Calculated properties

| Crystal | Symmetry | Theory | Remark | Energy relative to the Pa-3 structure [meV/atom] |
|---|---|---|---|---|
| NiAs-type aluminium arsenide | P6$_3$/mmc | LDA | doubtful: it includes the strain energy of another functional's geometry | 57.30 |